With PBEsol, we obtain for CaNiSi₂ in No. 65 a density of states within about 0.2 eV of the Fermi level of 0.403 states/eV per atom, a shear modulus (Hill average) of 68.89 GPa, a Young's modulus (Hill average) of 169.1 GPa, an energy relative to the Cmcm structure of 34.35 meV/atom, a Poisson's ratio (Hill average) of 0.227 and a longitudinal speed of sound in a polycrystal of 7.053 km/s.
With LDA, we obtain for AuMnPd₂ in No. 225 a density of states within about 0.2 eV of the Fermi level of 0.284 states/eV per atom, a mean Fermi velocity of 6.116 10⁵ m/s, a spin polarisation near the Fermi level of 16.81 % and a largest spin moment on one atom of 3.797 μB.
Calculations on Zr6CrSb2 in P-62m (-1.5% uniaxial strain along [1-100]) with r²SCAN yield a density of states within about 0.2 eV of the Fermi level of 0.823 states/eV per atom, an energy relative to the unstrained cell of 1.178 meV/atom and a uniaxial stress, positive in tension of -1.342 GPa.
With r2SCAN+rVV10, we obtain for D022 VAl3 in I4/mmm (+3.6% shear strain between [100] and [001]) a density of states within about 0.2 eV of the Fermi level of 0.214 states/eV per atom, a mean Fermi velocity of 2.036 10⁵ m/s, an energy relative to the unstrained cell of 6.844 meV/atom and a shear stress of 4.258 GPa.
Calculations on Au₂Rh₆Zr in No. 71 with PBEsol yield a density of states within about 0.2 eV of the Fermi level of 1.248 states/eV per atom.
Calculations on LaAgSbF in P4/nmm (-3% uniaxial strain along [001]) with MS-B86bl yield a density of states within about 0.2 eV of the Fermi level of 0.031 states/eV per atom.
With r²SCAN, we obtain for CdSSnTe in No. 160 a density of states within about 0.2 eV of the Fermi level of 0.056 states/eV per atom.
With GAM, we obtain for Ag₂Si₃ in No. 194 (constrained to the Ag₂Ge₃ lattice) a density of states within about 0.2 eV of the Fermi level of 0.381 states/eV per atom.
With PBEsol, we obtain for AlGa₆Mg in No. 123 (at a pressure of 10 GPa) a density of states within about 0.2 eV of the Fermi level of 0.347 states/eV per atom.
With r2SCAN+rVV10, we obtain for body-centered cubic Sr ((111) biaxial strain, ε = -0.75%) a density of states within about 0.2 eV of the Fermi level of 1.444 states/eV per atom, a mean Fermi velocity of 2.822 10⁵ m/s, an energy relative to the unstrained cell of 0.500 meV/atom and a mean in-plane stress, positive in tension of -0.223 GPa.
Calculations on TiAl2 in Cmmm (at 4.5 GPa) with PBEsol yield a density of states within about 0.2 eV of the Fermi level of 0.430 states/eV per atom.
Calculations on Ta3W in Immm with PBEsol yield a density of states within about 0.2 eV of the Fermi level of 0.935 states/eV per atom, a mean Fermi velocity of 5.117 10⁵ m/s, a shear modulus (Hill average) of 79.77 GPa, a Young's modulus (Hill average) of 214.6 GPa, a Poisson's ratio (Hill average) of 0.345 and a longitudinal speed of sound in a polycrystal of 4.374 km/s.
Calculations on Cr3Ni in Pm-3n (+0.5% biaxial strain in the (001) plane) with PBEsol yield a density of states within about 0.2 eV of the Fermi level of 1.458 states/eV per atom, an energy relative to the unstrained cell of 0.906 meV/atom and a mean in-plane stress, positive in tension of 2.770 GPa.
Calculations on MgRu₄Ti₃ in No. 166 ((0001) biaxial strain, ε = -1%) with r2SCAN+SOC yield a density of states within about 0.2 eV of the Fermi level of 0.657 states/eV per atom, an energy relative to the unstrained cell of 2.764 meV/atom and a mean in-plane stress, positive in tension of -3.078 GPa.
Calculations on Mg₅Si₃Sr₂ in No. 99 with BEEF-vdW yield a density of states within about 0.2 eV of the Fermi level of 0.253 states/eV per atom.
Calculations on AuCuSn in No. 139 (under uniaxial strain of +3.6% in the [100] direction, other dimensions fixed) with MS1 yield a density of states within about 0.2 eV of the Fermi level of 0.303 states/eV per atom.
Calculations on U2PN2 in I4/mmm with PBEsol yield a density of states within about 0.2 eV of the Fermi level of 1.506 states/eV per atom, a spin polarisation near the Fermi level of 73.72 %, an elastic constant C11 of 289.2 GPa, an elastic constant C12 of 71.45 GPa, an elastic constant C13 of 35.86 GPa and an elastic constant C33 of 82.11 GPa.
Calculations on CdPd₂Pt₅ in No. 139 (shear strain of +5.4% between the [001] and [100] directions) with HISS yield a density of states within about 0.2 eV of the Fermi level of 0.537 states/eV per atom and a shear stress of 3.920 GPa.
Calculations on γ-CMo in No. 187 with HSE06 yield a density of states within about 0.2 eV of the Fermi level of 0.153 states/eV per atom, a mean Fermi velocity of 6.433 10⁵ m/s, a shear modulus (Hill average) of 276.9 GPa, a Young's modulus (Hill average) of 672.2 GPa, an elastic constant C11 of 694.6 GPa and an elastic constant C12 of 236.6 GPa.
With vdW-DF-C09, we obtain for TaMoNiAl in F-43m (+0.75% uniaxial strain along [001]) a density of states within about 0.2 eV of the Fermi level of 0.484 states/eV per atom, a mean Fermi velocity of 2.357 10⁵ m/s, an energy relative to the unstrained cell of 0.575 meV/atom and a uniaxial stress, positive in tension of 1.606 GPa.
With HSE06, we obtain for Ca2La2Pd2CuAg in Cm a density of states within about 0.2 eV of the Fermi level of 0.564 states/eV per atom.
Calculations on VWZn in No. 156 ((112̄0) biaxial strain, ε = -1%) with r²SCAN yield a density of states within about 0.2 eV of the Fermi level of 0.678 states/eV per atom, a mean Fermi velocity of 3.161 10⁵ m/s, an energy relative to the unstrained cell of 3.489 meV/atom and a mean in-plane stress, positive in tension of -4.152 GPa.
Calculations on NiSe₂ in No. 12 ((001) biaxial strain, ε = +2.4%) with r2SCAN+rVV10 yield a density of states within about 0.2 eV of the Fermi level of 0.537 states/eV per atom.
Calculations on Pt2CoNiGe2 in P-4m2 (on the lattice of Pt2NiPdGe2) with v2-sregTM yield a density of states within about 0.2 eV of the Fermi level of 0.474 states/eV per atom.
With mBEEF, we obtain for GdH3 in P63/mmc (+1% biaxial strain in the (0001) plane) a density of states within about 0.2 eV of the Fermi level of 0.017 states/eV per atom, a largest spin moment on one atom of 6.847 μB, an energy relative to the unstrained cell of 1.171 meV/atom and a mean in-plane stress, positive in tension of 2.139 GPa.
Calculations on L10 RhV with HSE06 yield a density of states within about 0.2 eV of the Fermi level of 0.795 states/eV per atom, a mean Fermi velocity of 5.831 10⁵ m/s, a shear modulus (Hill average) of 96.84 GPa, a Young's modulus (Hill average) of 259.2 GPa, an elastic constant C11 of 441.3 GPa and an elastic constant C12 of 167.3 GPa.
Calculations on TaW₂ in No. 227 with SCAN yield a density of states within about 0.2 eV of the Fermi level of 0.861 states/eV per atom.
Calculations on Al2TeS in P4/mmm with revTPSS yield a density of states within about 0.2 eV of the Fermi level of 0.347 states/eV per atom and a mean Fermi velocity of 8.474 10⁵ m/s.
With PBEsol, we obtain for NiRu in No. 221 a density of states within about 0.2 eV of the Fermi level of 1.170 states/eV per atom and a mean Fermi velocity of 4.087 10⁵ m/s.
Calculations on Co₂Fe₄MnPd in No. 139 with rVV10 yield a density of states within about 0.2 eV of the Fermi level of 0.853 states/eV per atom, a spin polarisation near the Fermi level of -32.25 %, a largest spin moment on one atom of 2.793 μB and an orbital moment of the most magnetic element of 0.059 μB.
Calculations on Al₃Ni₂Ru in No. 164 ((112̄0) biaxial strain, ε = -0.75%) with HSE06 yield a density of states within about 0.2 eV of the Fermi level of 0.344 states/eV per atom, an energy relative to the unstrained cell of 1.515 meV/atom and a mean in-plane stress, positive in tension of -2.619 GPa.
With r²SCAN, we obtain for CrSi in P21/c (-3% uniaxial strain along [100], other dimensions held) a density of states within about 0.2 eV of the Fermi level of 0.553 states/eV per atom and a uniaxial stress, positive in tension of -15.53 GPa.